Calculated properties

With DFT-r2SCAN, we obtain for the pair of off-center substitutional F atoms on Ru sites in Ru [P6_3/mmc] (96-site cell, d = 3.73 Å (sites 3.79 Å apart), no host neighbours in common, CN(F–Ru) = 3 for each F) (remark: this method missed its lab check on indium's pairs in Cu and Ag; may include binding to the vacancy beside F) a binding energy (positive if they attract) of 0.003 eV.